CuV9 (space group Cmmm, #65); r²SCAN; interband contribution to ε_2 at 3 eV 22; interband contribution to ε_2 at 5 eV 8.2
MnTa8 (space group I4/mmm, #139); r²SCAN; net magnetic moment μ 0.2 μB/atom